DFT results

r²SCAN + transition-state theory run on hydrogen interstitial (H_i) in a-In-Ga-Zn-O with In:Ga:Zn = 4:2:3, sample #4, 168 atoms (remark: a learned potential made the glass; not checked against measurements) finished: proton diffusivity relative to that of the deuteron at 100 °C = 1.8, proton diffusivity relative to that of the deuteron at 200 °C = 1.5